Computed values

formula & system & method & remark & Co 2p3/2 core-electron binding energy (CEBE) from E_F on a scale anchored to one measured line [eV] \\
\hline
bare Co(0001) & surface Co atom (bonded to 9 Co, and to I of the adsorbate; 0.1 Å above the adsorbate-free surface's top heavy atom; one of 3 alike) beside reacted EtI (split into C2H5 (on Co) and I (on Co)), coverage 1.19 per nm² & r2SCAN ΔSCF on r2SCAN+rVV10 geometries & its lab check passed, but had no case like this; its calibration, in a metal, may not carry over; other products may be lower; about the mean of a spin-split line & 778.27 \\